Calculated properties

When orthorhombic SrY2O4 (Cmcm, #63) is calculated with r²SCAN (remark: doubtful), the hole mass (harmonic mean over directions) is 1.498 m_e.